First-principles data

Calculations on Ti4NbCu3 (P4/mmm) with LDA yield a total magnetic moment per atom of 0.18 Bohr magnetons per atom.